{"compound": "zinc-blende ZnS(110), with one H2S for each top Zn, a third of them split into SH and H", "system": "Br atom (bonded to Zn of the surface; accepting 2 H bonds from S) of reacted HBr (split into Br (on Zn) and H (on S)), coverage 0.82 per nm²", "method": "r2SCAN ΔSCF on r2SCAN+rVV10 geometries", "remark": "its lab check passed, but had no case like this; the surface is metastable, as it has a lower form; other products may be lower", "core-level Br 3d5/2 binding energy (from the vacuum level of the adsorbate-free surface, calibrated to one measured line) [eV]": 73.27}